DFT results

* MgIn₂As₂, slab cut parallel to the (101̄0) plane, around 10 Å in thickness, indices relative to the ordered structure's axes, outermost In exchanged for Ga: DFT-PBEsol calculated E_g 0.00 eV
* Mg2Ge [P-62m]: DFT (LDA) calculated E_g 0.00 eV [measured: Mg2Ge (antifluorite, Fm-3m): band gap = 0.54 eV (298 K)]
* tetragonal PtAu₃ [P4/mmm]: r²SCAN+rVV10 calculated E_g 0.00 eV
* RuCo6Rh2 [Immm]: DFT-r2SCAN calculated E_g 0.00 eV